{"formula": "zincblende gallium monophosphide", "case": "missing P atom (VP), charge 0, spin 1/2, about Cs symmetry, nucleus: P with 4 Ga at 2.35 to 2.37 Å, 2.36 Å from the atom with the most spin, mean of 2 alike", "xc": "r2SCAN on HSE06 geometries", "remark": "this charge is never the stable one; the isotropic part lacks core polarization", "A_iso(³¹P) [MHz]": 64.2, "axial hyperfine parameter b of phosphorus-31 (with A∥ = a + 2b) [MHz]": 11.8}